At the r²SCAN molecular dynamics level, a recoiling N atom in Si3N4 (β-Si3N4 structure, on a threefold axis, bonded to 3 Si, 182-atom cell at 0 K, kicked along [-0.01 0.26 -0.26 -1], 64° from pointing at a bonded neighbour, on a line that passes 1.5 Å from the N atom 2.4 Å ahead, one trajectory after a recoil of 17.2 eV) shows a time of the highest potential energy of 43.2 fs, a distance of the struck atom from its site (at the highest potential energy) of 2.74 Å, a closest N-N approach in the cell of 1.46 Å, a closest N-Si approach in the cell of 1.50 Å and a closest Si-Si approach in the cell of 2.41 Å. According to RPBE//r²SCAN+rVV10, the reaction Cl(g) + H* → HCl(g) (abstraction by a radical) at a surface Si atom that is rebonded to a step on H-covered Si(001)-2×1 with rebonded SB steps (4.73 nm² cell) (remark: not checked against measurements; an electron probably moves on adsorption; the surface has already gained unpaired spins) has an adsorption energy before reaction (negative if bound) of -1.42 eV. At the r2SCAN level, a freestanding NW (wire axis ∥ [100], D = 0.93 nm) of ruthenium monosilicide [Pm-3m] (16-atom Ru8Si8 repeat unit) (remark: magnetic here, unlike the bulk, perhaps spuriously; functionals differ widely on its moments; its moments gain little, and may vanish with more k-points) shows a density of states at the Fermi level of 0.525 states/(eV atom). At the r²SCAN+rVV10 level, Cu(111) + 18.2 F/nm² (adsorbed on the bare surface) (surface unit cell of 0.66 nm²) (remark: a rebuilt layer, which a real surface needn't reach) shows a mean Bader charge before the modification (surface Cu bonded to 1 F of the added atoms) of -0.02 e, a mean Bader charge after the modification (surface Cu bonded to 1 F of the added atoms) of 0.31 e, a mean length of the intact back bonds to Cu before the modification (surface Cu bonded to 1 F of the added atoms) of 2.513 Å and a mean length of the intact back bonds to Cu after the modification (surface Cu bonded to 1 F of the added atoms) of 2.517 Å. At the r2SCAN level, sulfur at the oxygen position (SO) in zinc(II) oxide (uncharged) shows a distance from S to Zn (the 3 nearest Zn) of 2.23 Å, a stretching force constant between S and Zn (the 3 nearest Zn) of 7.1 eV/Å², a distance from S to Zn (the 4th nearest Zn) of 2.25 Å and a stretching force constant between S and Zn (the 4th nearest Zn) of 6.4 eV/Å². At the r²SCAN+SOC + Boltzmann transport with a constant mean free path level, α-HgNa (after r2SCAN structural relaxation, unit cell with c < a < b) (remark: the same calculation in r2SCAN missed its lab check; so anisotropic that a polycrystal's value can lie far from the mean) shows an ordinary weak-field Hall coefficient at 295 K (negative if electron-like) (field along a) of 0.082 ×10⁻¹⁰ m³/C, an ordinary weak-field Hall coefficient at 295 K (negative if electron-like) (field along b) of -0.770 ×10⁻¹⁰ m³/C, an ordinary weak-field Hall coefficient at 295 K (negative if electron-like) (field along c) of -6.22 ×10⁻¹⁰ m³/C and an ordinary weak-field Hall coefficient at 295 K (negative if electron-like) (averaged over directions) of -2.30 ×10⁻¹⁰ m³/C. At the r²SCAN+SOC + Boltzmann transport with a constant mean free path level, A15 SbTa3 (crystal structure from r2SCAN) (remark: not checked against measurements) shows a transverse orbital magnetoresistance Δρ/ρ (averaged over three axes, with field times mean free path at 100 T nm) of 2.9 %, a transverse orbital magnetoresistance Δρ/ρ (averaged over three axes, with field times mean free path at 1000 T nm) of 98 %, a longitudinal orbital magnetoresistance Δρ/ρ (averaged over three axes, with field times mean free path at 100 T nm) of 0.43 % and a longitudinal orbital magnetoresistance Δρ/ρ (averaged over three axes, with field times mean free path at 1000 T nm) of 4.0 %. According to LAK on r²SCAN geometries, an O atom (bonded to 3 In; 3.08 Å from the defect) at interstitial H (charge +1; as a hydroxyl; nearest metals Ga at 2.5 Å, In at 2.8 Å, In at 2.9 Å, In at 3.0 Å and In at 3.0 Å) in low-density a-InGaZnO4 (ρ = 4.75 g/cm³) (remark: such values missed their lab check; a learned potential made the glass; includes a lasting rearrangement of the glass; the sign means little, as η is near 1) has a quadrupole coupling C_Q of ¹⁷O of 3.99 MHz.